Crystal  Space group  Functional  Remark  Formation energy per atom [eV per atom]
Nb₂MoIr  Fm3̄m  GGA-PBEsol  -  -0.28
Sn₃STe₅  P3m1  BEEF-vdW  -  -0.10
NaAgO₂  C2/c  SevenNet-l3i5+D3(BJ) (machine-learned potential)  -  -0.63
Na₄OCl₂  I4/mmm  WC  doubtful: it includes the strain energy of another functional's geometry  -1.57
Y2AgSi  Amm2  MS-PBEl  -  -0.58
Cs₄H₄S₂TeSe  Cm  LDA  -  -0.79
Hf₂MoPt  Fm3̄m  HSE  doubtful: it includes the strain energy of another functional's geometry  -0.70
Cs₂SrGe₂Se₂S₂  C2/m  GGA-PBEsol  -  -1.06
MgY₃O  Pm3̄m  r²SCAN  -  -1.33
FrCs2I2Br  Cm  GGA-PBEsol  -  -1.74
Ba2CoGa  R3m  r2SCAN+rVV10  -  0.00
Ge₂Sb₂S₂Te₃  R3m  r2SCAN+rVV10  -  -0.11
TiIrSi  P6̄2m  SCAN+rVV10  -  -1.11
RuCu₂  P3̄m1  r²SCAN  -  0.20
CdZn3Si2O8  R-3m  AM05  doubtful: it includes the strain energy of another functional's geometry  -1.84
Mg₂HgZn₅S₈  P3m1  r²SCAN  -  -1.05